Computed values

thermal ALD of Rh on Rh(211) using Rh(acac)(CO)2 and O3, doses: 10 Pa for 2 s then 100 Pa for 10 s, with 5 s purges, acac: acetylacetonate / a mean-field microkinetic model on rev-vdW-DF2 (worse than guessing on published processes) (remark: this model missed its lab check; every site acts as a step edge in the model; the precursor already loosens a ligand as it lands; the model has no sink for the precursor's carbon, so any that stays limits growth; saturation is unsure, as dense layers rebuild the surface; self-limited growth) / net Rh growth per cycle at 100 °C: 2.6 atoms/nm² / net Rh growth per cycle at 200 °C: 4.2 atoms/nm² / net Rh growth per cycle at 300 °C: 4.5 atoms/nm² / net Rh growth per cycle at 400 °C: 4.6 atoms/nm²
AB-type thermal ALD process (A = Rh(C2H4)2Cp, B = Si2H6) for RhSi on Si-terminated RhSi(011) in the MnP structure (lattice constants b < a < c), doses: 10 Pa for 2 s then 100 Pa for 10 s, with 5 s purges / a mean-field microkinetic model on r²SCAN+rVV10//rev-vdW-DF2 (worse than guessing on published processes) (remark: this model missed its lab check; the model has no sink for the precursor's carbon, so any that stays limits growth; no growth of RhSi, with solid C favoured; that may be false, as this functional puts deposition too far uphill) / net Rh growth per cycle at 200 °C: 0.00 atoms/nm² / net Si growth per cycle at 200 °C: 0.00 atoms/nm²